Computed values

When CsTbMgTe3 (space group Cmcm) is calculated with r²SCAN+rVV10, the effective electron mass in the a direction is 0.24 m₀, the conduction-band effective mass along c is 1.0 m₀ and the electron m* (∥ b) is 1.5 m₀.
We ran r²SCAN on Zn₂HfO₄ (space group C2/m, No. 12) and found that its electron effective mass in a direction tilted 23 degrees from the c axis is 0.33 m₀, its m_e* at 23° from the (100) plane normal is 0.40 m₀ and its electron m* (∥ b) is 0.41 m₀.
We ran r²SCAN+rVV10 on Na₄La₃CeSe₈ (space group R3̄m, No. 166) and found that its effective mass of electrons in the (001) plane is 4.9 m₀ and its conduction-band effective mass along c is 4.7 m₀.
When Ca₂VN₃ (space group Cmc2₁, No. 36) is calculated with r²SCAN, the conduction-band effective mass along c is 1.3 m₀, the effective electron mass in the a direction is 2.9 m₀ and the electron m* (∥ b) is 4.2 m₀.
We ran r²SCAN+rVV10 on Na₂HgSe₂ (space group I4/mmm, No. 139) and found that its effective mass of electrons in the (001) plane is 0.53 m₀ and its conduction-band effective mass along c is 0.17 m₀.
When CsRbEu₂Sb₂ (space group P4mm, No. 99) is calculated with r²SCAN+rVV10, the effective mass of electrons in the (001) plane is 1.1 m₀ and the conduction-band effective mass along c is 0.57 m₀.
When FrHS₂O₇ (space group P1̄, No. 2) is calculated with r²SCAN, the effective electron mass at 16° to the [11̄1] direction is 0.48 m₀, the effective electron mass at 18° to the [101̄] direction is 0.56 m₀ and the effective electron mass at 15° to the [111] direction is 0.59 m₀.
When MgSiF6·6H2O (space group P21/c) is calculated with r²SCAN+rVV10, the effective electron mass at 9° to the [101] direction is 0.56 m₀, the effective electron mass at 23° to the a direction is 0.58 m₀ and the electron m* (∥ b) is 0.59 m₀.
When Rb₃AmO₄ (space group P2/c, No. 13) is calculated with r²SCAN, the electron effective mass in a direction tilted 3 degrees from the c axis is 2.2 m₀ and the m_e* at 3° from the (100) plane normal is 8.8 m₀.
We ran r²SCAN+rVV10 on KZnRuCl₆ (space group P312, No. 149) and found that its effective mass of electrons in the (001) plane is 16 m₀ and its conduction-band effective mass along c is 45 m₀.
We ran r²SCAN+U on TmMoO₄ (space group C2/c, No. 15) and found that its electron effective mass in a direction tilted 20 degrees from the c axis is 0.79 m₀, its electron m* (∥ b) is 1.4 m₀ and its m_e* at 20° from the (100) plane normal is 2.3 m₀.
When Cs₃RbAg₂P₂ (space group Pm, No. 6) is calculated with r²SCAN+rVV10, the electron m* (∥ b) is 0.32 m₀, the effective electron mass at 3° to the [101] direction is 0.43 m₀ and the effective electron mass at 5° to the [101̄] direction is 0.53 m₀.
We ran r²SCAN+rVV10 on CdBr (space group C2/m, No. 12) and found that its effective electron mass at 11° to the a direction is 0.42 m₀, its electron m* (∥ b) is 0.53 m₀ and its electron effective mass m_e* at 11° from the (001) normal is 0.83 m₀.
We ran r²SCAN on SrCu₂S₂ (space group I4/mmm, No. 139) and found that its effective mass of electrons in the (001) plane is 0.28 m₀ and its conduction-band effective mass along c is 2.7 m₀.
When CsTiP₂O₇ (space group P2₁/c, No. 14) is calculated with r²SCAN+U, the electron effective mass m_e* at 4° from the (001) normal is 5.5 m₀, the electron m* (∥ b) is 11 m₀ and the effective electron mass at 4° to the a direction is 22 m₀.
When CaMg₃₀NiO₃₂ (space group P4/mmm, No. 123) is calculated with r²SCAN+U, the conduction-band effective mass along c is 29 m₀.
When K3CeCr2O8 (space group Cm) is calculated with r²SCAN+U, the effective electron mass in the a direction is 2.0 m₀ and the electron m* (∥ b) is 6.5 m₀.
We ran r²SCAN on BaBiO(AsO₄) (space group C2/m, No. 12) and found that its effective electron mass at 4° to the a direction is 0.29 m₀, its electron m* (∥ b) is 0.51 m₀ and its electron effective mass m_e* at 4° from the (001) normal is 6.4 m₀.
When CsRbTl2F4 (space group P2/m) is calculated with r²SCAN, the electron effective mass m_e* at 7° from the (001) normal is 0.42 m₀, the electron m* (∥ b) is 0.51 m₀ and the effective electron mass at 7° to the a direction is 0.57 m₀.
We ran r²SCAN+rVV10 on C₂₆H₂₀N₂ (space group C2, No. 5) and found that its electron m* (∥ b) is 2.6 m₀, its electron effective mass in a direction tilted 6 degrees from the c axis is 10 m₀ and its m_e* at 6° from the (100) plane normal is 36 m₀.
We ran r²SCAN on SrTa2O6 (space group P-31m) and found that its effective mass of electrons in the (001) plane is 2.1 m₀ and its conduction-band effective mass along c is 3.3 m₀.
We ran r²SCAN+rVV10 on SbNSe (space group P2₁/c, No. 14) and found that its electron m* (∥ b) is 0.31 m₀, its electron effective mass m_e* at 2° from the (001) normal is 1.5 m₀ and its effective electron mass at 2° to the a direction is 13 m₀.
We ran r²SCAN on K₃Rh₃NpS₈ (space group R3̄m, No. 166) and found that its effective mass of electrons in the (001) plane is 0.50 m₀ and its conduction-band effective mass along c is 1.1 m₀.
We ran r²SCAN on FrSiH3 (space group Pnma) and found that its conduction-band effective mass along c is 0.63 m₀, its electron m* (∥ b) is 0.64 m₀ and its effective electron mass in the a direction is 0.68 m₀.
We ran r²SCAN+rVV10 on CsRbAuP (space group P2₁/m, No. 11) and found that its electron m* (∥ b) is 0.27 m₀, its electron effective mass m_e* at 12° from the (001) normal is 0.45 m₀ and its effective electron mass at 12° to the a direction is 0.50 m₀.
When Sr2La2CuMnO8 (space group C2/m) is calculated with r²SCAN+U, the electron m* (∥ b) is 0.34 m₀, the electron effective mass in a direction tilted 2 degrees from the c axis is 1.6 m₀ and the m_e* at 2° from the (100) plane normal is 22 m₀.
When Cs₄Y₃NpTe₈ (space group R3̄m, No. 166) is calculated with r²SCAN+rVV10, the effective mass of electrons in the (001) plane is 0.47 m₀ and the conduction-band effective mass along c is 0.64 m₀.
When Ag3Mo3O9(AsO4) (space group P-1) is calculated with r²SCAN, the effective electron mass at 2° to the a direction is 4.7 m₀ and the effective mass of electrons (20° from the normal to the a–c plane) is 37 m₀.
When KLiYCl₅ (space group C2/c, No. 15) is calculated with r²SCAN+rVV10, the electron effective mass in a direction tilted 5 degrees from the c axis is 0.77 m₀, the m_e* at 5° from the (100) plane normal is 5.0 m₀ and the electron m* (∥ b) is 29 m₀.
When BaCd(CO₃)₂ (space group R3̄, No. 148) is calculated with r²SCAN, the effective mass of electrons in the (001) plane is 0.57 m₀ and the conduction-band effective mass along c is 46 m₀.
We ran r²SCAN+rVV10 on Cs₅NbS₄Br₂ (space group Amm2, No. 38) and found that its conduction-band effective mass along c is 1.1 m₀, its electron m* (∥ b) is 2.7 m₀ and its effective electron mass in the a direction is 7.5 m₀.
When Sr5P3H (space group P63/mcm) is calculated with r²SCAN+rVV10, the effective mass of electrons in the (001) plane is 1.2 m₀ and the conduction-band effective mass along c is 0.47 m₀.